{"compound": "silicon (001) (clean, 2x1 reconstruction)", "system": "band of the wag of AsH2 bonded to Si (one mode per cell) at the reacting site after the step AsH3(g) → AsH2* + H* (at neighbouring atoms of two dimers in one row (bare Si and bare Ge)), 2.4 nm² surface cell", "method": "PBEsol", "remark": "the product may have lower forms", "harmonic wavenumber [cm-1]": 559}
{"compound": "SiO2(101) (α-cristobalite, 4.9 single silanols/nm²)", "system": "band of the symmetric C-H stretch of CH3 bonded to O (one mode per cell) at the reacting site after the step O-H* + Hf(MeCp)2Me(OMe) → O-Hf(MeCp)2(OMe)* + CH4, 1.6 nm² surface cell", "method": "rev-vdW-DF2", "remark": "such values missed their lab check in r2SCAN+rVV10; the product may have lower forms", "harmonic wavenumber [cm-1]": 2901}